Neutral V_In (site 1 of 3) in InTe (C2/m, monoclinic) (In-rich limit, 36-atom supercell) was studied in rVV10, where its E_f equals 2.2 eV.
Neutral V_Si in Tl2HgSiTe4 (I-42m, tetragonal) (relative to the pure elements, supercell of 32 atoms) was studied in r²SCAN+rVV10, where its E_f equals 2.2 eV.
Within r²SCAN, neutral V_O (site 3 of 4) in Li3AlGa2O6 (Cm, monoclinic) (relative to the pure elements, supercell of 36 atoms) is found to have an E_f of 5.5 eV.
Neutral V_Ta in TiTaNbIr (F-43m, cubic) (relative to the pure elements, supercell of 32 atoms) was studied in HSE (remark: doubtful: it includes the strain energy of another functional's geometry), where its E_f equals 3.3 eV.
Within BEEF-vdW, neutral V_K in KTe3O6F (R-3, rhombohedral) (relative to the pure elements, supercell of 44 atoms) (remark: doubtful: it includes the strain energy of another functional's geometry) is found to have an E_f of 4.9 eV.
Neutral Si_i in Y3NiIn3Si2 (P31m, trigonal) (relative to the pure elements, supercell of 27 atoms) was studied in OFR2 (remark: doubtful: it includes the strain energy of another functional's geometry), where its E_f equals 2.2 eV.
A neutral Mn vacancy in CaMg2MnSe4 (Fmmm) (32-atom cell, from the pure elements) was studied in r²SCAN, where its E_f equals 2.8 eV.
Neutral V_Se (site 9 of 9) in Hf4SnSe9Te (Cm, monoclinic) (relative to the pure elements, supercell of 30 atoms) was studied in HSE06+D3(BJ) (remark: doubtful: it includes the strain energy of another functional's geometry), where its E_f equals 3.6 eV.